According to optB88-vdW, antiperovskite La3AlN (space group Pm-3m) has a density of states within about 0.4 eV of the Fermi energy of 0.604 states/eV per atom.
At the MGGAC level, the (100) face of BaAu2Ga2 (space group I4/mmm, tetragonal) (t_film = 9.1 Å) shows a density of states within about 0.2 eV of the Fermi energy of 0.639 states/eV per atom.
At the r2SCAN+SOC level, a chlorine substitutional on sulfur (next to 1 Ca and 3 Mo) in Chevrel phase CaMo6S8 (site fraction 1/16) (remark: doubtful: it includes the strain energy of another functional's geometry) shows a substitution energy of -0.38 eV.
According to HSE12s, the (010) face of Ca3Mg2In2 (space group Immm, orthorhombic) (t_film = 10.0 Å) (remark: doubtful: it includes the strain energy of another functional's geometry) has a surface energy σ of 0.80 J/m2.
At the SevenNet-0 (machine-learned potential) level, PbSn4SeTe4 (space group I4/mmm, tetragonal) (remark: without LO-TO splitting) shows a highest phonon wavenumber at q = 0 (without LO–TO splitting) of 117 1/cm.
According to HSE, breyite (CaSiO3) (space group P-1, triclinic) has a computed maximum gap around the Fermi energy of 6.557 eV and a computed HOMO-LUMO gap of 6.557 eV.
At the HISS level, a nickel substitutional on indium in a sheet of InGaTe2 (site fraction 1/9) (remark: doubtful) shows a net spin magnetization integrated over the cell of 3 μ_B.
At the GGA-PBEsol level, a hafnium substitutional on molybdenum in VMoO5 (space group P4/n, tetragonal) (site fraction 1/4) shows a lattice parameter along the a axis of 6.615 angstrom, a unit-cell parameter c of 4.441 angstrom, an average distance from the dopant site to its 4 nearest neighbors of 1.934 angstrom and an atomic volume change ΔΩ/Ω0 of 1.249 %.